First-principles data

According to Boltzmann equation in PET-MAD, on a structure that the potential relaxed and DFT didn't, Sn<sub>2</sub>Ag<sub>3</sub>Ge<sub>3</sub>P<sub>6</sub> (I-43m) (temperature: 300) has a proportion of lattice thermal conductivity due to interband phonon tunnelling at 300 K (Boltzmann transport, machine-learned interatomic potential) of 39.32 %, a proportion of heat-carrying phonon scattering due to 4-phonon interactions at 300 K (Peierls-Boltzmann equation, machine-learning force field) of 15.7 %, a phonon mean-free-path at a normalised accumulated thermal conductivity of 0.5 at 300 K (Peierls–Boltzmann equation, ML interatomic potential) of 7.6 nm, a lattice thermal conductivity along the a axis at 300 K from the Boltzmann transport equation with a machine learning interatomic potential of 0.58 W/(m K), a lattice thermal conductivity along the b axis at 300 K from the Boltzmann transport equation with a machine-learning potential of 0.58 W/(m K) and a MLIP-based BTE lattice thermal conductivity along c at 300 K of 0.58 W/(m K).

At the Boltzmann equation in PET-MAD, on a structure that the potential relaxed and DFT didn't level, Al2TeO6 (P42/mnm) (temperature: 300) shows a proportion of lattice thermal conductivity due to interband phonon tunnelling at 300 K (Boltzmann transport, machine-learned interatomic potential) of 1.43 %, a proportion of heat-carrying phonon scattering due to 4-phonon interactions at 300 K (Peierls-Boltzmann equation, machine-learning force field) of 2.1 %, a phonon mean-free-path at a normalised accumulated thermal conductivity of 0.5 at 300 K (Peierls–Boltzmann equation, ML interatomic potential) of 84.4 nm, a lattice thermal conductivity along the a axis at 300 K from the Boltzmann transport equation with a machine learning interatomic potential of 28.61 W/(m K), a lattice thermal conductivity along the b axis at 300 K from the Boltzmann transport equation with a machine-learning potential of 28.61 W/(m K) and a MLIP-based BTE lattice thermal conductivity along c at 300 K of 35.21 W/(m K).

According to Boltzmann equation in PET-MAD, on a structure that the potential relaxed and DFT didn't, Cd6TeO6F6 (R-3) (temperature: 300) has a proportion of lattice thermal conductivity due to interband phonon tunnelling at 300 K (Boltzmann transport, machine-learned interatomic potential) of 19.00 %, a proportion of heat-carrying phonon scattering due to 4-phonon interactions at 300 K (Peierls-Boltzmann equation, machine-learning force field) of 10.0 %, a phonon mean-free-path at a normalised accumulated thermal conductivity of 0.5 at 300 K (Peierls–Boltzmann equation, ML interatomic potential) of 36.3 nm, a lattice thermal conductivity along the a axis at 300 K from the Boltzmann transport equation with a machine learning interatomic potential of 2.71 W/(m K), a lattice thermal conductivity along the b axis at 300 K from the Boltzmann transport equation with a machine-learning potential of 2.71 W/(m K) and a MLIP-based BTE lattice thermal conductivity along c at 300 K of 2.18 W/(m K).

At the Boltzmann equation in PET-MAD, on a structure that the potential relaxed and DFT didn't level, ZnLa<sub>2</sub>BaO<sub>5</sub> (I4/mcm) (temperature: 300) shows a proportion of lattice thermal conductivity due to interband phonon tunnelling at 300 K (Boltzmann transport, machine-learned interatomic potential) of 20.36 %, a proportion of heat-carrying phonon scattering due to 4-phonon interactions at 300 K (Peierls-Boltzmann equation, machine-learning force field) of 8.1 %, a phonon mean-free-path at a normalised accumulated thermal conductivity of 0.5 at 300 K (Peierls–Boltzmann equation, ML interatomic potential) of 8.9 nm, a lattice thermal conductivity along the a axis at 300 K from the Boltzmann transport equation with a machine learning interatomic potential of 2.38 W/(m K), a lattice thermal conductivity along the b axis at 300 K from the Boltzmann transport equation with a machine-learning potential of 2.38 W/(m K) and a MLIP-based BTE lattice thermal conductivity along c at 300 K of 2.69 W/(m K).

At the Boltzmann equation in PET-OMat, on a structure that the potential relaxed and DFT didn't level, Cu2GeO4 (I41/amd) (temperature: 300) shows a proportion of lattice thermal conductivity due to interband phonon tunnelling at 300 K (Boltzmann transport, machine-learned interatomic potential) of 4.00 %, a proportion of heat-carrying phonon scattering due to 4-phonon interactions at 300 K (Peierls-Boltzmann equation, machine-learning force field) of 7.0 %, a phonon mean-free-path at a normalised accumulated thermal conductivity of 0.5 at 300 K (Peierls–Boltzmann equation, ML interatomic potential) of 43.4 nm, a lattice thermal conductivity along the a axis at 300 K from the Boltzmann transport equation with a machine learning interatomic potential of 18.79 W/(m K), a lattice thermal conductivity along the b axis at 300 K from the Boltzmann transport equation with a machine-learning potential of 18.79 W/(m K) and a MLIP-based BTE lattice thermal conductivity along c at 300 K of 3.56 W/(m K).

According to Boltzmann equation in PET-OMat, on a structure that the potential relaxed and DFT didn't, FeMgF<sub>4</sub> (P2<sub>1</sub>/m) (temperature: 300) has a proportion of lattice thermal conductivity due to interband phonon tunnelling at 300 K (Boltzmann transport, machine-learned interatomic potential) of 8.86 %, a proportion of heat-carrying phonon scattering due to 4-phonon interactions at 300 K (Peierls-Boltzmann equation, machine-learning force field) of 9.5 %, a phonon mean-free-path at a normalised accumulated thermal conductivity of 0.5 at 300 K (Peierls–Boltzmann equation, ML interatomic potential) of 14.2 nm, a lattice thermal conductivity along the a axis at 300 K from the Boltzmann transport equation with a machine learning interatomic potential of 3.69 W/(m K), a lattice thermal conductivity along the b axis at 300 K from the Boltzmann transport equation with a machine-learning potential of 10.14 W/(m K) and a MLIP-based BTE lattice thermal conductivity along c at 300 K of 4.20 W/(m K).

At the Boltzmann equation in PET-MAD, on a structure that the potential relaxed and DFT didn't level, Al2GeTe (P-4m2) (temperature: 300) shows a proportion of lattice thermal conductivity due to interband phonon tunnelling at 300 K (Boltzmann transport, machine-learned interatomic potential) of 0.10 %, a proportion of heat-carrying phonon scattering due to 4-phonon interactions at 300 K (Peierls-Boltzmann equation, machine-learning force field) of 9.9 %, a phonon mean-free-path at a normalised accumulated thermal conductivity of 0.5 at 300 K (Peierls–Boltzmann equation, ML interatomic potential) of 347.1 nm, a lattice thermal conductivity along the a axis at 300 K from the Boltzmann transport equation with a machine learning interatomic potential of 31.50 W/(m K), a lattice thermal conductivity along the b axis at 300 K from the Boltzmann transport equation with a machine-learning potential of 31.50 W/(m K) and a MLIP-based BTE lattice thermal conductivity along c at 300 K of 30.64 W/(m K).

At the Boltzmann equation in PET-MAD, on a structure that the potential relaxed and DFT didn't level, InGa5N6 (Cm) (temperature: 300) shows a proportion of lattice thermal conductivity due to interband phonon tunnelling at 300 K (Boltzmann transport, machine-learned interatomic potential) of 0.14 %, a proportion of heat-carrying phonon scattering due to 4-phonon interactions at 300 K (Peierls-Boltzmann equation, machine-learning force field) of 5.3 %, a phonon mean-free-path at a normalised accumulated thermal conductivity of 0.5 at 300 K (Peierls–Boltzmann equation, ML interatomic potential) of 247.2 nm, a lattice thermal conductivity along the a axis at 300 K from the Boltzmann transport equation with a machine learning interatomic potential of 63.95 W/(m K), a lattice thermal conductivity along the b axis at 300 K from the Boltzmann transport equation with a machine-learning potential of 102.12 W/(m K) and a MLIP-based BTE lattice thermal conductivity along c at 300 K of 93.06 W/(m K).

At the Boltzmann equation in PET-MAD, on a structure that the potential relaxed and DFT didn't level, Pt<sub>3</sub>Zn<sub>2</sub>O<sub>8</sub> (P4<sub>3</sub>32) (temperature: 300) shows a proportion of lattice thermal conductivity due to interband phonon tunnelling at 300 K (Boltzmann transport, machine-learned interatomic potential) of 1.91 %, a proportion of heat-carrying phonon scattering due to 4-phonon interactions at 300 K (Peierls-Boltzmann equation, machine-learning force field) of 3.3 %, a phonon mean-free-path at a normalised accumulated thermal conductivity of 0.5 at 300 K (Peierls–Boltzmann equation, ML interatomic potential) of 211.8 nm, a lattice thermal conductivity along the a axis at 300 K from the Boltzmann transport equation with a machine learning interatomic potential of 14.47 W/(m K), a lattice thermal conductivity along the b axis at 300 K from the Boltzmann transport equation with a machine-learning potential of 14.47 W/(m K) and a MLIP-based BTE lattice thermal conductivity along c at 300 K of 14.47 W/(m K).

According to Boltzmann equation in PET-MAD, on a structure that the potential relaxed and DFT didn't, Mg<sub>2</sub>LaSbO<sub>6</sub> (R3) (temperature: 300) has a proportion of lattice thermal conductivity due to interband phonon tunnelling at 300 K (Boltzmann transport, machine-learned interatomic potential) of 6.72 %, a proportion of heat-carrying phonon scattering due to 4-phonon interactions at 300 K (Peierls-Boltzmann equation, machine-learning force field) of 5.2 %, a phonon mean-free-path at a normalised accumulated thermal conductivity of 0.5 at 300 K (Peierls–Boltzmann equation, ML interatomic potential) of 51.3 nm, a lattice thermal conductivity along the a axis at 300 K from the Boltzmann transport equation with a machine learning interatomic potential of 4.68 W/(m K), a lattice thermal conductivity along the b axis at 300 K from the Boltzmann transport equation with a machine-learning potential of 4.68 W/(m K) and a MLIP-based BTE lattice thermal conductivity along c at 300 K of 4.26 W/(m K).

According to Boltzmann equation in PET-MAD, on a structure that the potential relaxed and DFT didn't, Ga<sub>2</sub>CuPS<sub>2</sub> (I-4m2) (temperature: 300) has a proportion of lattice thermal conductivity due to interband phonon tunnelling at 300 K (Boltzmann transport, machine-learned interatomic potential) of 1.21 %, a proportion of heat-carrying phonon scattering due to 4-phonon interactions at 300 K (Peierls-Boltzmann equation, machine-learning force field) of 17.7 %, a phonon mean-free-path at a normalised accumulated thermal conductivity of 0.5 at 300 K (Peierls–Boltzmann equation, ML interatomic potential) of 133.0 nm, a lattice thermal conductivity along the a axis at 300 K from the Boltzmann transport equation with a machine learning interatomic potential of 9.79 W/(m K), a lattice thermal conductivity along the b axis at 300 K from the Boltzmann transport equation with a machine-learning potential of 9.79 W/(m K) and a MLIP-based BTE lattice thermal conductivity along c at 300 K of 6.56 W/(m K).

At the Boltzmann equation in PET-MAD, on a structure that the potential relaxed and DFT didn't level, Sr5Cu2O8 (P4/mnc) (temperature: 300) shows a proportion of lattice thermal conductivity due to interband phonon tunnelling at 300 K (Boltzmann transport, machine-learned interatomic potential) of 35.48 %, a proportion of heat-carrying phonon scattering due to 4-phonon interactions at 300 K (Peierls-Boltzmann equation, machine-learning force field) of 18.5 %, a phonon mean-free-path at a normalised accumulated thermal conductivity of 0.5 at 300 K (Peierls–Boltzmann equation, ML interatomic potential) of 3.8 nm, a lattice thermal conductivity along the a axis at 300 K from the Boltzmann transport equation with a machine learning interatomic potential of 0.83 W/(m K), a lattice thermal conductivity along the b axis at 300 K from the Boltzmann transport equation with a machine-learning potential of 0.83 W/(m K) and a MLIP-based BTE lattice thermal conductivity along c at 300 K of 1.33 W/(m K).